DFT results

Calculations on GaSbO4 (Cmmm, no. 65) (gap: HSE06, wavelength: 589, thickness: 500) with r2SCAN with independent particles and HSE06's gap, at long wavelengths yield a long-wavelength refractive index (IPA) of 1.94 and a Δn(ω→0) in the IPA of 0.091.

With HSE06 hybrid DFT, we obtain for Nd2TiO3S2 (Immm) (remark: 4f levels left out) a calculated smallest valence-to-conduction band separation at the same k-point of 1.57 eV.